Calculated properties

P-6m2 WN(10-10) on I4/mmm WSi2(001) | r²SCAN+rVV10 | work per unit area to separate the interface into two free surfaces 1.99 J/m^2 | shortest film–substrate distance 1.83 Å | contact potential difference Φ(WN) − Φ(WSi2) 0.416 eV
film of K3OI(100) on Bi2TeO5(100) | r²SCAN+rVV10 | work per unit area to separate the interface into two free surfaces 1.22 J/m^2 | shortest film–substrate distance 2.07 Å | interface dipole Δ -2.22 eV
Pnma BaCO3(001) on P63mc GaN(10-10) | r²SCAN+rVV10 | work per unit area to separate the interface into two free surfaces 0.963 J/m^2 | shortest film–substrate distance 2.05 Å | interface dipole Δ -2.53 eV
film of tetragonal MoO2(100) on Ca(100), fit 2 | r²SCAN+rVV10 | work per unit area to separate the interface into two free surfaces 2.36 J/m^2 | shortest film–substrate distance 2.19 Å | contact potential difference Φ(MoO2) − Φ(Ca) 3.42 eV
film of TiSi2(021) (Cmcm) on Sb2Se3(101) | r²SCAN+rVV10 (remark: this method failed a lab check: work of separation) | work per unit area to separate the interface into two free surfaces 1.01 J/m^2
film of Nb3Pt(110) on InSb(110) | r²SCAN+rVV10 (remark: this method failed a lab check: work of separation) | work per unit area to separate the interface into two free surfaces 2.68 J/m^2
film of Ir(110) on Cu3TaS4(110) | r²SCAN+rVV10 (remark: this method failed a lab check: work of separation) | work per unit area to separate the interface into two free surfaces 2.28 J/m^2
CrCuP2S6 bilayer | r²SCAN+rVV10 | energy per unit area required to separate the layers 0.281 J/m^2 | shear stiffness 14.0 GPa/nm | z_min(upper-layer nuclei) − z_max(lower-layer nuclei) 3.12 Å
K(110) on Ta-ended TaN(0001) (ε-TaN structure) | r²SCAN+rVV10 | reversible work per unit area to separate the interface into two free surfaces 1.39 J/m^2 | work of adhesion (lesser of the work of separation and twice the metal surface energy) 0.265 J/m^2 | contact angle (CA) 0 ° | interfacial spacing d 2.64 Å
film of Ca4P2O(001) on AlN(10-10) | r²SCAN+rVV10 | work per unit area to separate the interface into two free surfaces 1.19 J/m^2 | shortest film–substrate distance 2.30 Å | interface dipole Δ -1.10 eV
film of Na2Se(111) on TeO3(0001) | r²SCAN+rVV10 | work per unit area to separate the interface into two free surfaces 1.75 J/m^2 | shortest film–substrate distance 1.85 Å | interface dipole Δ -5.45 eV
film of ScPt(110) on CuAl(001) | r²SCAN+rVV10 | work per unit area to separate the interface into two free surfaces 2.66 J/m^2 | shortest film–substrate distance 2.43 Å | contact potential difference Φ(ScPt) − Φ(CuAl) -0.796 eV
I-42d AgAlS2(103) on I-42d CuGaSe2(103) | r²SCAN+rVV10 | work per unit area to separate the interface into two free surfaces 1.69 J/m^2 | shortest film–substrate distance 2.29 Å | interface dipole Δ 0.606 eV
film of KZnF3(110) on BAs(110) | r²SCAN+rVV10 | work per unit area to separate the interface into two free surfaces 1.20 J/m^2 | shortest film–substrate distance 1.45 Å | interface dipole Δ -1.13 eV
film of Ac(111) on LaH2(111) | r²SCAN+rVV10 | work per unit area to separate the interface into two free surfaces 1.31 J/m^2 | shortest film–substrate distance 2.51 Å | contact potential difference Φ(Ac) − Φ(LaH2) 0.581 eV
film of BP(111)A on Al5C3N(0001), fit 2 | r²SCAN+rVV10 | work per unit area to separate the interface into two free surfaces 1.50 J/m^2 | shortest film–substrate distance 1.79 Å | interface dipole Δ 1.47 eV
film of In(101) on OsP2(010) | r²SCAN+rVV10 (remark: this method failed a lab check: work of separation) | work per unit area to separate the interface into two free surfaces 1.46 J/m^2
film of Pt5Se4(001) on Gd3BiO3(100) | r²SCAN+rVV10 (remark: this method failed a lab check: work of separation) | work per unit area to separate the interface into two free surfaces 1.55 J/m^2
film of NbRu(101) on body-centered cubic W(110) | r²SCAN+rVV10 | work per unit area to separate the interface into two free surfaces 6.13 J/m^2 | shortest film–substrate distance 2.72 Å | contact potential difference Φ(NbRu) − Φ(W) -0.525 eV
Au(111) on TaN-ended Ta2N(10−11) (ε-Fe2N structure) | r²SCAN+rVV10 | reversible work per unit area to separate the interface into two free surfaces 2.46 J/m^2 | work of adhesion (lesser of the work of separation and twice the metal surface energy) 2.45 J/m^2 | contact angle (CA) 0 ° | interfacial spacing d 2.05 Å
Fd-3m ZnAl2O4(110) on F-43m GaAs(110) | r²SCAN+rVV10 | work per unit area to separate the interface into two free surfaces 1.19 J/m^2 | shortest film–substrate distance 1.93 Å | interface dipole Δ -0.0839 eV
film of ZrTe(10-10) on YSe(100) | r²SCAN+rVV10 | work per unit area to separate the interface into two free surfaces 0.762 J/m^2 | shortest film–substrate distance 3.16 Å | contact potential difference Φ(ZrTe) − Φ(YSe) 1.88 eV
film of Ta2C(01-11) on TaS2(0001) | r²SCAN+rVV10 | work per unit area to separate the interface into two free surfaces 2.14 J/m^2 | shortest film–substrate distance 2.44 Å | contact potential difference Φ(Ta2C) − Φ(TaS2) -1.58 eV
film of tetragonal GeO2(101) on Mg4Ta2O9(0001) | r²SCAN+rVV10 | work per unit area to separate the interface into two free surfaces 0.871 J/m^2 | shortest film–substrate distance 2.04 Å | interface dipole Δ 0.121 eV
film of InGaO3(10-10) on Pb3O4(110) | r²SCAN+rVV10 | work per unit area to separate the interface into two free surfaces 0.865 J/m^2 | shortest film–substrate distance 1.90 Å | interface dipole Δ 1.06 eV
baddeleyite-type HfO2(111) covered by Fe(110) | r²SCAN+rVV10 (remark: this method failed a lab check: a work of adhesion's change between two substrates) | reversible work per unit area to separate the interface into two free surfaces 1.70 J/m^2 | work of adhesion (lesser of the work of separation and twice the metal surface energy) 1.70 J/m^2 | contact angle (CA) 114 °
film of SrMnO3(111) on hexagonal MoS2(0001) | r²SCAN+rVV10 | work per unit area to separate the interface into two free surfaces 0.362 J/m^2 | shortest film–substrate distance 3.13 Å | interface dipole Δ -0.791 eV
P42/nmc Nb4O5(101) on P63/mcm Sc5Ge3(0001) | r²SCAN+rVV10 | work per unit area to separate the interface into two free surfaces 3.29 J/m^2 | shortest film–substrate distance 1.95 Å | contact potential difference Φ(Nb4O5) − Φ(Sc5Ge3) 1.11 eV
film of AlF3(01-12) on ScTaO4(010) | r²SCAN+rVV10 | work per unit area to separate the interface into two free surfaces 1.11 J/m^2 | shortest film–substrate distance 1.91 Å | interface dipole Δ 2.54 eV
F-43m SiC(111)B on Cmcm KCuO2(110) | r²SCAN+rVV10 | work per unit area to separate the interface into two free surfaces 1.59 J/m^2 | shortest film–substrate distance 1.66 Å | interface dipole Δ 2.33 eV
film of CdAs2(110) on Ta2O5(100) | r²SCAN+rVV10 | work per unit area to separate the interface into two free surfaces 0.517 J/m^2 | shortest film–substrate distance 2.33 Å | interface dipole Δ 0.103 eV
P4/mmm TiAl(101) on Pca21 ZrO2(110), fit 2 | r²SCAN+rVV10 (remark: this method failed a lab check: work of separation) | work per unit area to separate the interface into two free surfaces 1.96 J/m^2